Crystal	Symmetry	Functional	Result
Pt3Pd	Cmmm	DFT (r2SCAN)	magnetisation 0.14 T; spin polarisation at Fermi level -15 %
VFeNaTe3	P2_1/m	DFT (r2SCAN)	magnetisation 0.12 T; spin polarisation at Fermi level -37 %
Np2Cs5F12	P-1	r²SCAN+U	magnetisation 0.19 T; spin polarisation at Fermi level 100 %
Co3Rh2	I4/mmm	DFT (r2SCAN)	magnetisation 1.52 T; spin polarisation at Fermi level -56 %
NbTa2Ti8	C2/m	DFT (r2SCAN)	magnetisation 0.091 T; spin polarisation at Fermi level 1 %
MnCu2BaCl8	C2/m	r²SCAN+U+rVV10	magnetisation 0.11 T
pyrochlore Sn2Eu2O7	-	DFT (r2SCAN)	magnetisation 0.96 T
RbYbGaTe3	Cmcm	r²SCAN+rVV10	magnetisation 0.012 T; spin polarisation at Fermi level -85 %
Sr2MnPt3Ge4	P-4m2	DFT (r2SCAN)	magnetisation 0.21 T; spin polarisation at Fermi level 6 %
Cu4Ce4Cs2S9	C2/m	DFT (r2SCAN)	magnetisation 0.099 T; spin polarisation at Fermi level 99 %
Y2Mn3FeSi4	P-4m2	DFT (r2SCAN)	magnetisation 0.36 T; spin polarisation at Fermi level 28 %
Ga3NiTi4	Pmm2	DFT (r2SCAN)	magnetisation 0.11 T; spin polarisation at Fermi level 17 %
Ru4Nb3Zr	Pmmm	DFT (r2SCAN)	magnetisation 0.13 T; spin polarisation at Fermi level 54 %
InNiNa2O4	P2/m	r²SCAN+U	magnetisation 0.13 T; spin polarisation at Fermi level 100 %
Rh2CoLa6	P2_1/c	DFT (r2SCAN)	magnetisation 0.015 T; spin polarisation at Fermi level 5 %
ZnIn2VO6	P1	r²SCAN+U	magnetisation 0.10 T
Cd5V3O25P6	C2/c	r²SCAN+U	magnetisation 0.074 T
V3Hg2Cl8	C2/m	r²SCAN+U+rVV10	magnetisation 0.23 T; spin polarisation at Fermi level 71 %
WLi3F7	R3m	r²SCAN+U	magnetisation 0.18 T
Cu5SnO10B2	P2_1/c	DFT (r2SCAN)	magnetisation 0.062 T
InFe8Nb3	P3m1	DFT (r2SCAN)	magnetisation 1.18 T; spin polarisation at Fermi level 13 %
Ce2CN3Br	Cmmm	DFT (r2SCAN)	magnetisation 0.18 T
UCu2RbBr8	P-1	r²SCAN+U	magnetisation 0.028 T; spin polarisation at Fermi level 100 %
TlNpBr6	R-3	r²SCAN+rVV10	magnetisation 0.082 T